{"compound": "polar orthorhombic hafnium oxide", "space_group": "Pca2_1, no. 29", "system": "substitutional fluorine on the oxygen site neighboring substitutional nitrogen on the oxygen site (FO–NO), charge +1, spin 1/2, on the O site with 3 Hf at a mean 2.10 Å and the O site with 3 Hf at a mean 2.10 Å, about C1 symmetry, nucleus: O with 3 Hf at 2.03 to 2.17 Å, 2.63 Å from the atom with the most spin", "method": "r2SCAN on HSE06 geometries", "remark": "the electron may be partly the host's own; in a test radical the isotropic part was over 25% off the all-electron value", "isotropic ¹⁷O HFCC [MHz]": -18.8, "electron–nuclear dipolar coupling constant T for ¹⁷O (A∥ = A_iso + 2T) [MHz]": -8.75}